Simulation summary

Q: What does Tersoff (force field) give for ordered Si0.5Ge0.5 [No. 115]?
A: The cell volume per atom is 21.3 Å^3/atom.